{"compound": "corundum (alumina)", "system": "Hf-C pair (Hf_Al–C_Al), charge +2, C3 symmetry, local vibrational mode: the 2nd highest of 2, mostly of atoms other than the defect's C", "method": "PBEsol at r2SCAN's lattice", "remark": "its lab check passed, but had no case like this", "mode frequency (harmonic) [cm^-1]": 1034}